DFT results

At the r²SCAN+rVV10 with HSE06 band edges level, trigonal CaCd2P2(10-11) grown on orthorhombic La3TaO7(110) shows a valence offset (film less substrate) of 2.30 eV and a conduction offset (film less substrate) of -1.01 eV.
According to r²SCAN+rVV10 with HSE06 band edges, tetragonal silver aluminum telluride (110) grown on hexagonal thallium indium disulfide (10-10) has a valence offset (film less substrate) of 0.0490 eV and a conduction offset (film less substrate) of 1.23 eV.
According to r²SCAN+rVV10 with HSE06 band edges, rhombohedral KErTe2(0001) grown on rhombohedral RbTmO2(10-14) (remark: 4f levels left out) has a valence offset (film less substrate) of 2.23 eV and a conduction offset (film less substrate) of -1.24 eV.
At the r²SCAN+rVV10 level, I4/m Hf5Te4(100) on P63/mmc BN(0001) (remark: this method failed a lab check: work of separation) shows a work of separation of 0.198 J/m².
According to r²SCAN+rVV10 with HSE06 band edges, orthorhombic Nb2B3(010) on monoclinic lanthanum oxyorthosilicate (100) (remark: this method failed a lab check: a barrier's change between two metals on one substrate) has an electron barrier of 1.60 eV and a hole barrier of 4.64 eV.
According to r²SCAN+rVV10, the hexagonal Ti2AlC(0001)/cubic aluminum(111) interface has a work of separation of 3.68 J/m², a shortest distance across of 2.63 Å and a contact potential of 0.707 eV.
At the r²SCAN+rVV10 with HSE06 band edges level, Pnma InSbS3(001) on Fm-3m SrO(100), fit 2 shows a valence offset (film less substrate) of -0.956 eV and a conduction offset (film less substrate) of -3.58 eV.
At the r²SCAN+rVV10 with HSE06 band edges level, Pm-3m LaB6(111) on P-3m1 BaMg2As2(0001) (remark: this method failed a lab check: a barrier's change between two metals on one substrate) shows an electron barrier of 0.550 eV and a hole barrier of 1.02 eV.